rev-vdW-DF2 run on adsorbed CH3C(O)CHC(CH2)O on Mo(111) finished: nearest surface Mo distance from adsorbate C = 2.26 angstrom, nearest surface Mo distance from adsorbate O = 2.13 angstrom, maximum C–C bond distance in the adsorbate = 1.51 angstrom, largest C-O bond length inside the adsorbate = 1.38 angstrom